Simulation summary

Compound; Case; Method; Remark; Ru 3d5/2 chemical shift referenced to the substrate's own Ru 3d5/2 line [eV]; Initial-state component of the Ru 3d5/2 binding energy shift with respect to the substrate line [eV]; Core-hole screening contribution to the Ru 3d5/2 BE shift relative to the substrate signal [eV]
clean (110)-oriented RuAl surface; "surface Ru atom (bonded to 6 Al and 4 Ru, and to Ga of the adsorbate; level with the adsorbate-free surface's top heavy atom; one of 2 alike) beside reacted GaEt3 (split into C2H5Ga (on Al and Ru) and 2 × C2H5 (on Ru)), coverage 1.00 per nm²"; r2SCAN ΔSCF on r2SCAN+rVV10 geometries; "its lab check passed, but had no case like this; other products may be lower"; 0.01; 0.06; -0.05